First-principles data

cubic Y2O3 (space group Ia-3), vacancy of O next to interstitial H, charge -1, atom: Y with 5 O at 2.25 to 2.36 Å and 1 H at 2.28 Å, 2.3 Å from the defect | r2SCAN ΔSCF (remark: such values missed their lab check, which had only other elements) | Y 3d BE shift referenced to the same crystallographic site in the pristine host -0.74 eV | Y 3d binding energy minus its site-averaged value in the defect-free lattice -0.66 eV | initial-state Y 3d binding-energy shift with respect to the corresponding site in the pristine crystal -0.23 eV | screening contribution to the Y 3d binding-energy shift with respect to the corresponding site in the pristine crystal -0.51 eV